DFT results

compound & system & theory & shortest P-Ir distance from the solute [Å] & shortest P-Al distance from the solute [Å] & Bader charge of the P solute [e] & Voronoi volume of the P solute [Å³] \\
\hline
phosphorus atom replacing iridium at the Σ3 [1$\bar{1}$0](112) symmetric tilt grain boundary in IrAl of CsCl type & most stable site, solute coverage of 1 atom per 0.88 nm² & DFT (r2SCAN) & 2.31 & 2.58 & -1.08 & 14.2 \\